DFT results

[TPSS] BaAsBr (Cc, no. 9): calculated min. direct gap = 0.264 eV
[PBE+D3(BJ)] Janus PtSSe (P3m1, no. 156), 2D sheet, 3-layer stack: mean nearest-neighbor separation = 2.448 Å, height difference Δz between the highest and lowest atoms = 12.13 Å, average layer-to-layer distance = 4.798 Å
[rev-vdW-DF2] GeSb2STe3 (R3m, no. 160), 2D sheet, layer number N = 1: cleavage energy = 0.42 J m-2
[optB88-vdW] Se (Pm-3m), S substituting for Se, 1 in 64: DOS near EF (about ±0.4 eV) = 0.515 states/eV per atom